Calculated properties

TaLa2NaS6 [P21/c] by HSE06 → calculated band gap 2.04 eV